DFT results

Within DD-PBE0 on HSE06 geometries, a pair made of substitutional Ge on the Al site and substitutional Zr on the Al site (Ge_Al–Zr_Al) in wurtzite aluminum nitride (#186) (charge +1, spin 1/2, about Cs symmetry, nucleus: N with 1 Ge at 1.85 Å, 2 Al at 1.91 Å and 1 Zr at 2.24 Å, 2.24 Å from the atom with the most spin) (remark: this charge is never the stable one; rough, as it's sensitive to the k-mesh) is found to have an isotropic part of the nitrogen-14 hyperfine tensor of 0.38 MHz and a ¹⁴N anisotropic hyperfine constant b (A∥ = a + 2b) of 0.70 MHz.